First-principles data

[HSE06] wurtzite gallium nitride in P6₃mc, pair made of a Mn substitutional on Ga and H at an interstitial site, in its lowest form at each charge (remark: not checked against measurements): formation energy change ΔE_form at the VBM for defect charge +1 and a -1.5% hydrostatic change in cell volume = 137 meV, formation energy change ΔE_form at the VBM for defect charge +1 and a +1.5% hydrostatic change in cell volume = -135 meV, strain-induced shift in formation energy under -2% in-plane biaxial strain on (001), q = +1, E_F = E_VBM = 261 meV, strain-induced shift in formation energy under +2% in-plane biaxial strain on (001), q = +1, E_F = E_VBM = -109 meV, change in defect formation energy at -1% strain under uniaxial stress along [100] for charge state +1, most favorable orientation, Fermi level at the VBM = 50 meV, change in defect formation energy at +1% strain under uniaxial stress along [100] for charge state +1, most favorable orientation, Fermi level at the VBM = -54 meV
[HSE06] ordered Hf₀.₅Zr₀.₅O₂ in Pc, pair made of a C substitutional on O and a W substitutional on Hf, an ordered alloy, in its lowest form at each charge (remark: not checked against measurements): ΔE_f (q = 0) at a hydrostatic volume change ΔV/V_0 = -1.5% = -11 meV, ΔE_f (q = 0) at a hydrostatic volume change ΔV/V_0 = +1.5% = 2 meV, change in defect formation energy at -2% biaxial strain in the (001) plane for charge state 0 = -25 meV, ΔE_f (q = 0) at -1% strain under uniaxial stress along [100] = 4 meV, ΔE_f (q = 0) at +1% strain under uniaxial stress along [100] = -12 meV
[HSE06] low quartz (silica), pair made of a C substitutional on O and a N substitutional on O, in its lowest form at each charge (remark: depends on the cell's size; not checked against measurements): formation energy change ΔE_form at the VBM for defect charge +1 and a -1.5% hydrostatic change in cell volume = -94 meV, formation energy change ΔE_form at the VBM for defect charge +1 and a +1.5% hydrostatic change in cell volume = 109 meV, strain-induced shift in formation energy under -2% in-plane biaxial strain on (001), q = +1, E_F = E_VBM = -278 meV, strain-induced shift in formation energy under +2% in-plane biaxial strain on (001), q = +1, E_F = E_VBM = 374 meV, change in defect formation energy at -1% strain under uniaxial stress along [100] for charge state +1, most favorable orientation, Fermi level at the VBM = -139 meV, change in defect formation energy at +1% strain under uniaxial stress along [100] for charge state +1, most favorable orientation, Fermi level at the VBM = 13 meV
[HSE06] 4H-silicon carbide, pair made of a S substitutional on C and a C vacancy, in its lowest form at each charge (remark: not checked against measurements): formation energy change ΔE_form at the VBM for defect charge +1 and a -1.5% hydrostatic change in cell volume = 156 meV, formation energy change ΔE_form at the VBM for defect charge +1 and a +1.5% hydrostatic change in cell volume = -161 meV, strain-induced shift in formation energy under -2% in-plane biaxial strain on (001), q = +1, E_F = E_VBM = 64 meV, change in defect formation energy at -1% strain under uniaxial stress along [100] for charge state +1, most favorable orientation, Fermi level at the VBM = 8 meV, change in defect formation energy at +1% strain under uniaxial stress along [100] for charge state +1, most favorable orientation, Fermi level at the VBM = -99 meV
[HSE06] diamond cubic silicon, pair made of Te at a substitutional site and Cl at an interstitial site, in its lowest form at each charge: formation energy change ΔE_form at the VBM for defect charge +1 and a -1.5% hydrostatic change in cell volume = 288 meV, formation energy change ΔE_form at the VBM for defect charge +1 and a +1.5% hydrostatic change in cell volume = -282 meV, formation energy shift for q = +1 at E_F = E_V under +2% in-plane biaxial strain on (001), energetically preferred orientation = -370 meV, change in defect formation energy at -1% strain under uniaxial stress along [110] for charge state +1, most favorable orientation, Fermi level at the VBM = 94 meV, change in defect formation energy at +1% strain under uniaxial stress along [110] for charge state +1, most favorable orientation, Fermi level at the VBM = -185 meV
[HSE06] B3 aluminum arsenide, pair made of a Si substitutional on Al and an Al vacancy, in its lowest form at each charge (remark: not checked against measurements): formation energy change ΔE_form at the VBM for defect charge -1 and a -1.5% hydrostatic change in cell volume = -118 meV, formation energy change ΔE_form at the VBM for defect charge -1 and a +1.5% hydrostatic change in cell volume = 95 meV, formation energy shift for q = -1 at E_F = E_V under +2% in-plane biaxial strain on (001), energetically preferred orientation = -52 meV, change in defect formation energy at -1% strain under uniaxial stress along [110] for charge state -1, most favorable orientation, Fermi level at the VBM = -134 meV, change in defect formation energy at +1% strain under uniaxial stress along [110] for charge state -1, most favorable orientation, Fermi level at the VBM = -27 meV
[GGA-PBEsol] B1 tantalum carbide, Ru substitutional on Ta (remark: not checked against measurements): formation energy relative to the unstrained crystal at -1.5% hydrostatic volume strain = -59 meV, formation energy relative to the unstrained crystal at +1.5% hydrostatic volume strain = 54 meV, ΔE_f at -2% biaxial strain in the (001) plane = -157 meV, ΔE_f at +2% biaxial strain in the (001) plane = 105 meV, ΔE_f at -1% strain under uniaxial stress along [100] = -29 meV, ΔE_f at +1% strain under uniaxial stress along [100] = 24 meV
[HSE06] cubic scandium oxide, pair made of a Mg substitutional on Sc and a Zr substitutional on Sc, in its lowest form at each charge (remark: not checked against measurements): ΔE_f (q = 0) at a hydrostatic volume change ΔV/V_0 = -1.5% = -1 meV, ΔE_f (q = 0) at a hydrostatic volume change ΔV/V_0 = +1.5% = -2 meV, formation energy shift for q = 0 under -2% in-plane biaxial strain on (001), energetically preferred orientation = -10 meV, formation energy shift for q = 0 under +2% in-plane biaxial strain on (001), energetically preferred orientation = -16 meV, formation energy at -1% strain under [110] uniaxial stress relative to the unstrained crystal, charge state 0, energetically most favourable orientation = -7 meV, formation energy at +1% strain under [110] uniaxial stress relative to the unstrained crystal, charge state 0, energetically most favourable orientation = -7 meV
[HSE06] hexagonal La2O3 in P-3m1, Ge on La's site next to Si on La's site, in its lowest form at each charge (remark: not checked against measurements): ΔE_f (q = 0) at a hydrostatic volume change ΔV/V_0 = -1.5% = -80 meV, ΔE_f (q = 0) at a hydrostatic volume change ΔV/V_0 = +1.5% = 42 meV, change in defect formation energy at -2% biaxial strain in the (001) plane for charge state 0 = -826 meV, change in defect formation energy at +2% biaxial strain in the (001) plane for charge state 0 = 507 meV, formation energy at -1% strain under [100] uniaxial stress relative to the unstrained crystal, charge state 0, energetically most favourable orientation = -79 meV, formation energy at +1% strain under [100] uniaxial stress relative to the unstrained crystal, charge state 0, energetically most favourable orientation = 10 meV
[HSE06] diamond-cubic Ge in Fd-3m, Mo on Ge's site, in its lowest form at each charge: ΔE_f (q = 0) at a hydrostatic volume change ΔV/V_0 = -1.5% = 33 meV, ΔE_f (q = 0) at a hydrostatic volume change ΔV/V_0 = +1.5% = -31 meV, formation energy shift for q = 0 under -2% in-plane biaxial strain on (001), energetically preferred orientation = 38 meV, formation energy shift for q = 0 under +2% in-plane biaxial strain on (001), energetically preferred orientation = -68 meV, formation energy at -1% strain under [110] uniaxial stress relative to the unstrained crystal, charge state 0, energetically most favourable orientation = 11 meV, formation energy at +1% strain under [110] uniaxial stress relative to the unstrained crystal, charge state 0, energetically most favourable orientation = -16 meV
[HSE06] wurtzite beryllium oxide in P6₃mc, pair made of a Li substitutional on Be and a Be vacancy, in its lowest form at each charge (remark: not checked against measurements): formation energy change ΔE_form at the VBM for defect charge -1 and a -1.5% hydrostatic change in cell volume = 165 meV, formation energy change ΔE_form at the VBM for defect charge -1 and a +1.5% hydrostatic change in cell volume = -174 meV, strain-induced shift in formation energy under -2% in-plane biaxial strain on (001), q = -1, E_F = E_VBM = 385 meV, strain-induced shift in formation energy under +2% in-plane biaxial strain on (001), q = -1, E_F = E_VBM = -587 meV, change in defect formation energy at -1% strain under uniaxial stress along [100] for charge state -1, most favorable orientation, Fermi level at the VBM = 65 meV, change in defect formation energy at +1% strain under uniaxial stress along [100] for charge state -1, most favorable orientation, Fermi level at the VBM = -137 meV
[HSE06] calcium fluoride (CaF₂) in Fm-3m, pair made of a Na substitutional on Ca and a Na substitutional on Ca, in its lowest form at each charge (remark: the spin is unsure; the supercell may bias an open shell's anisotropy; not checked against measurements): ΔE_f (q = 0) at a hydrostatic volume change ΔV/V_0 = -1.5% = 42 meV, ΔE_f (q = 0) at a hydrostatic volume change ΔV/V_0 = +1.5% = -52 meV, formation energy shift for q = 0 under -2% in-plane biaxial strain on (001), energetically preferred orientation = -36 meV, formation energy shift for q = 0 under +2% in-plane biaxial strain on (001), energetically preferred orientation = -261 meV, formation energy at -1% strain under [110] uniaxial stress relative to the unstrained crystal, charge state 0, energetically most favourable orientation = -2 meV, formation energy at +1% strain under [110] uniaxial stress relative to the unstrained crystal, charge state 0, energetically most favourable orientation = -41 meV
[HSE06] bixbyite In2O3 in Ia-3, C on O's site next to Ga on In's site, in its lowest form at each charge (remark: not checked against measurements): formation energy change ΔE_form at the VBM for defect charge +4 and a -1.5% hydrostatic change in cell volume = 277 meV, formation energy change ΔE_form at the VBM for defect charge +4 and a +1.5% hydrostatic change in cell volume = -282 meV, formation energy shift for q = +4 at E_F = E_V under -2% in-plane biaxial strain on (001), energetically preferred orientation = 234 meV, formation energy shift for q = +4 at E_F = E_V under +2% in-plane biaxial strain on (001), energetically preferred orientation = -427 meV, change in defect formation energy at -1% strain under uniaxial stress along [110] for charge state +4, most favorable orientation, Fermi level at the VBM = 4 meV, change in defect formation energy at +1% strain under uniaxial stress along [110] for charge state +4, most favorable orientation, Fermi level at the VBM = -112 meV